First-principles data

Within the free ion's multiplets, samarium gallium antimonide (SmGaSb$_{2}$) in C222$_{1}$ is found to have a 300 K effective moment of the f-block ion in the free-ion limit of 1.6 μ_B. YbNi4Au in F-43m was studied in the free ion's multiplets, where its 300 K effective moment of the f-block ion in the free-ion limit equals 4.5 μ_B. EuClF in P4/nmm was studied in the free ion's multiplets, where its 300 K effective moment of the f-block ion in the free-ion limit equals 7.9 μ_B. rubidium neodymium beryllium oxide (RbNdBeO$_{3}$) in P6$_{3}$/mmc was studied in the free ion's multiplets, where its 300 K effective moment of the f-block ion in the free-ion limit equals 3.7 μ_B. Within the free ion's multiplets, Eu2O2Se in P-3m1 is found to have a 300 K effective moment of the f-block ion in the free-ion limit of 3.1 μ_B. Within the free ion's multiplets, lithium europium hydride (LiEuH$_{3}$) in Pm-3m is found to have a 300 K effective moment of the f-block ion in the free-ion limit of 7.9 μ_B. Within the free ion's multiplets, Cs2CeI6 in Fm-3m is found to have a 300 K effective moment of the f-block ion in the free-ion limit of 2.6 μ_B. samarium silver antimonide (SmAgSb$_{2}$) in P4/nmm was studied in the free ion's multiplets, where its 300 K effective moment of the f-block ion in the free-ion limit equals 1.6 μ_B. Within the free ion's multiplets, U$_{4}$CN$_{3}$ in Pm-3m is found to have a 300 K effective moment of the f-block ion in the free-ion limit of 3.7 μ_B. Within the free ion's multiplets, TmWIr$_{6}$ intermetallic in P4/mmm is found to have a 300 K effective moment of the f-block ion in the free-ion limit of 7.6 μ_B. Sm$_{3}$CSb in Pm-3m was studied in the free ion's multiplets, where its 300 K effective moment of the f-block ion in the free-ion limit equals 1.6 μ_B. sodium europium molybdenum oxide (NaEuMo$_{2}$O$_{8}$) in I-4 was studied in the free ion's multiplets, where its 300 K effective moment of the f-block ion in the free-ion limit equals 3.1 μ_B. ytterbium indium germanide (Yb$_{2}$InGe$_{2}$) in P4/mbm was studied in the free ion's multiplets, where its 300 K effective moment of the f-block ion in the free-ion limit equals 4.5 μ_B. Within the free ion's multiplets, EuIr2 in Fd-3m is found to have a 300 K effective moment of the f-block ion in the free-ion limit of 3.1 μ_B. Within the free ion's multiplets, SmSbSe in P4/nmm is found to have a 300 K effective moment of the f-block ion in the free-ion limit of 1.6 μ_B. PrAuPb intermetallic in P6$_{3}$/mmc was studied in the free ion's multiplets, where its 300 K effective moment of the f-block ion in the free-ion limit equals 3.6 μ_B. samarium zirconium antimonide (SmZrSb) in I4/mmm was studied in the free ion's multiplets, where its 300 K effective moment of the f-block ion in the free-ion limit equals 1.6 μ_B. TmAgTe2 in P3m1 was studied in the free ion's multiplets, where its 300 K effective moment of the f-block ion in the free-ion limit equals 7.6 μ_B. Within the free ion's multiplets, lanthanum neptunium nitride (La$_{4}$NpN$_{5}$) in I4/mmm is found to have a 300 K effective moment of the f-block ion in the free-ion limit of 3.8 μ_B. Within the free ion's multiplets, LiGdBi intermetallic in Pnma is found to have a 300 K effective moment of the f-block ion in the free-ion limit of 7.9 μ_B. Within the free ion's multiplets, samarium bismuth nitride (Sm$_{3}$BiN) in Pm-3m is found to have a 300 K effective moment of the f-block ion in the free-ion limit of 1.6 μ_B. Within the free ion's multiplets, YbOCl in Pmmn is found to have a 300 K effective moment of the f-block ion in the free-ion limit of 4.5 μ_B. PuSBr in Pmmn was studied in the free ion's multiplets, where its 300 K effective moment of the f-block ion in the free-ion limit equals 1.4 μ_B. gadolinium platinum phosphide (GdPtP) in P-6m2 was studied in the free ion's multiplets, where its 300 K effective moment of the f-block ion in the free-ion limit equals 7.9 μ_B.